Relaxed structures from a DFT study of the reaction SiH2I2* → SiHI2* + H* on Si-terminated NiSi2(111) precovered with 7.8 CO per nm²

They can include metastable forms and reference structures, such as a clean host or a free molecule. Learned potentials proposed many of the starting structures, and made any amorphous part.

A slab (C9Ni36O9Si72), relaxed in rev-vdW-DF2 with the first 54 atoms held:
126
Lattice="11.5344 0 0 -5.7672 9.9891 0 0 0 30" pbc="T T F"
Si 0 2.22 6
Si 3.845 2.22 6
Si 7.69 2.22 6
Si -1.922 5.55 6
Si 1.922 5.55 6
Si 5.767 5.55 6
Si -3.845 8.879 6
Si 0 8.879 6
Si 3.845 8.879 6
Ni 1.922 1.11 6.785
Ni 5.767 1.11 6.785
Ni 9.612 1.11 6.785
Ni 0 4.44 6.785
Ni 3.845 4.44 6.785
Ni 7.69 4.44 6.785
Ni -1.922 7.769 6.785
Ni 1.922 7.769 6.785
Ni 5.767 7.769 6.785
Si 0 0 7.57
Si 3.845 0 7.57
Si 7.69 0 7.57
Si -1.922 3.33 7.57
Si 1.922 3.33 7.57
Si 5.767 3.33 7.57
Si -3.845 6.659 7.57
Si 0 6.659 7.57
Si 3.845 6.659 7.57
Si 1.922 1.11 9.139
Si 5.767 1.11 9.139
Si 9.612 1.11 9.139
Si 0 4.44 9.139
Si 3.845 4.44 9.139
Si 7.69 4.44 9.139
Si -1.922 7.769 9.139
Si 1.922 7.769 9.139
Si 5.767 7.769 9.139
Ni 0 0 9.924
Ni 3.845 0 9.924
Ni 7.69 0 9.924
Ni -1.922 3.33 9.924
Ni 1.922 3.33 9.924
Ni 5.767 3.33 9.924
Ni -3.845 6.659 9.924
Ni 0 6.659 9.924
Ni 3.845 6.659 9.924
Si 0 2.22 10.709
Si 3.845 2.22 10.709
Si 7.69 2.22 10.709
Si -1.922 5.55 10.709
Si 1.922 5.55 10.709
Si 5.767 5.55 10.709
Si -3.845 8.879 10.709
Si 0 8.879 10.709
Si 3.845 8.879 10.709
Si 7.685 0.007 12.284
Si -1.869 3.328 12.291
Si 1.962 3.309 12.264
Si 5.795 3.343 12.278
Si 0.037 6.63 12.272
Si -3.804 6.669 12.294
Si 3.874 6.661 12.271
Si -5.75 9.964 12.276
Si -1.899 9.96 12.282
Ni 3.875 2.207 13.034
Ni 1.976 5.531 13.037
Ni 3.825 8.889 13.027
Ni 0.059 2.179 13.064
Ni 7.725 2.263 13.067
Ni -1.882 5.554 13.104
Ni 5.798 5.565 13.054
Ni 0.013 8.821 13.077
Ni -3.827 8.886 13.104
Si 5.803 1.085 13.746
Si 9.63 1.109 13.838
Si 0.064 4.414 13.822
Si 3.901 4.417 13.827
Si 5.74 7.786 13.817
Si 1.994 1.111 13.903
Si 7.714 4.483 13.881
Si 1.947 7.734 13.895
Si -1.905 7.77 13.937
Si 0.08 2.102 15.405
Si 3.94 2.198 15.414
Si 7.71 2.329 15.391
Si -1.77 5.497 15.442
Si 2.069 5.484 15.402
Si 5.842 5.545 15.439
Si 3.722 8.923 15.402
Si 0.096 8.794 15.458
Si -3.869 8.891 15.463
Ni 5.835 1.038 15.993
Ni 0.15 4.34 16.13
Ni 4.007 4.378 16.146
Ni 5.706 7.816 16.094
Ni 9.586 1.165 16.172
Ni 7.784 4.516 16.303
Ni 1.954 7.672 16.316
Ni -1.925 7.75 16.342
Ni 2.014 1.088 16.354
Si 3.978 0.003 16.843
Si 2.064 3.336 16.909
Si 0.14 6.47 16.934
Si 3.918 6.6 16.885
Si 7.617 6.728 16.853
Si 5.607 9.937 16.925
Si 5.9 3.208 17.039
Si -1.692 3.269 16.958
Si 7.67 0.671 17.342
C 1.903 8.781 18.005
C 1.152 0.625 18.13
C 8.604 4.189 18.092
C -1.156 7.218 18.122
C 6.812 2.046 18.547
C 7.132 7.078 18.61
C 4.199 0.213 18.663
C 2.354 3.512 18.719
C 3.998 6.329 18.7
O 1.839 8.449 19.146
O 8.452 4.551 19.21
O 1.388 0.74 19.286
O -1.429 7.307 19.271
O 6.582 2.004 19.714
O 6.942 7.362 19.71
O 4.303 0.351 19.798
O 4.055 6.181 19.844
O 2.529 3.615 19.854
